La3MgN [Pm-3m]
functional: r2SCAN
net magnetic moment: 0.00 μB/atom